Computed values

DFT-r2SCAN predicts that ordered Ta0.5Nb0.5O2(1 0 0) (space group I41, no. 80) has a surface energy γ of 1.23 J/m^2. r2SCANh predicts that Cr11Si24As (space group F222, no. 22) has a D_calc of 5.17 g cm⁻³ and an energy relative to the most stable decomposition products of 216 meV per atom. r2SCAN (on a learned potential's structures, which DFT didn't relax again where its forces were small, with any size correction from that potential's own relaxations) gives Ba6ZrO8 (space group Fm-3m) (ion: O, by: vacancy, directions: 3) a migration barrier Em for 3D O diffusion by the vacancy mechanism of 0.93 eV. r2SCAN+U gives Nb3VO8 (space group Cmmm, no. 65) an atomic volume of 11.5 Å^3/atom. r2SCAN+rVV10 predicts that ordered Mg0.5Hg0.5F2 (space group P21/c, no. 14) has a D_calc of 6.79 g cm⁻³, an energy relative to the most stable decomposition products of 39 meV per atom and an E_coh of 3.73 eV/atom. DFT-r2SCAN predicts that NiPdGe2 (space group Pmc21, no. 26) has a shear modulus of 61 GPa and a Young's modulus of 159 GPa. r2SCAN+rVV10 gives FeZrCl6 (space group P-31c, no. 163) an interlayer slip barrier per unit area of 1.09 meV/Å². RPBE predicts that the (001) surface of CrNi2B4 (space group Immm) has an energy of hydrogen adsorption with the revised Perdew–Burke–Ernzerhof (RPBE) functional of 0.01 eV. DFT-r2SCAN predicts that TlWCl6 (space group Cm, no. 8) has an atomic volume of 29.9 Å^3/atom. r2SCAN+rVV10 gives Ba2HfO4(0 0 1) (space group I4/mmm, no. 139) a surface energy γ of 0.73 J/m^2. r2SCAN with the RPA's correction gives a neutral missing palladium atom (VPd) in LaPd2Al3 (space group P6/mmm, no. 191) a formation energy of a neutral Pd vacancy including the random phase approximation correction of 2.23 eV. r2SCAN+rVV10 gives monoclinic zinc diarsenide a lowest E_f (antisite pair) of 2.29 eV. DFT-r2SCAN predicts that a neutral missing cadmium atom (VCd) in CaCd2P2 (space group P-3m1, no. 164) has a vacancy-induced change in total magnetic moment of 0.00 μB. DFT-r2SCAN predicts that Ba2BiGa11O20 (space group Cm, no. 8) has a computed E_gap of 3.88 eV. r2SCAN+rVV10 predicts that Sr5Nb4O15 (space group P-3c1, no. 165) has a shear modulus of 68 GPa and a Young's modulus of 176 GPa. a learned potential (on structures that it relaxed and DFT didn't) predicts that Mg3NiO4 (space group Pm-3m, no. 221) (ion: O, by: vacancy, directions: 1) has an activation energy for oxygen migration by the vacancy mechanism along the most favourable path, from a machine-learned interatomic potential of 2.35 eV.